Simulation summary

PBEsol run on BiNbLi₂O₆ (space group R3̄, #148), under uniaxial strain of +1.5% in the [0001] direction, other dimensions fixed finished: mean distance to the closest neighbouring atom = 1.988 angstrom, shortest bond length from Bi to its first coordination sphere = 2.120 angstrom, d_max from Bi to its first coordination shell = 2.120 angstrom